Computed values

## amorphous phase of In-Ga-Zn-O with 1:1:2 cation stoichiometry, O atom (bonded to 1 In and 2 Zn; 2.90 Å from the defect) at an O vacancy (charge 0; the missing O was bonded to 2 Ga and 1 Zn; nearest metals Ga at 1.5 Å, Ga at 1.7 Å, Zn at 2.0 Å, Zn at 3.5 Å and Ga at 3.6 Å)
r²SCAN results
remark: such values missed their lab check; a learned potential made the glass
C_Q(¹⁷O): 3.55 MHz
quadrupolar asymmetry parameter ηQ: 0.55

## decomposition of surface-bound SiH(CH₃)₃ to surface-bound Si(CH₃)₃ and H on Ru(0001) with 9.8 coadsorbed O atoms per nm², 1.02 nm² surface supercell
RPBE//rev-vdW-DF2 results
remark: any barrier to entering the layer is left out
transition-state energy relative to the gas-phase reactant: 0.28 eV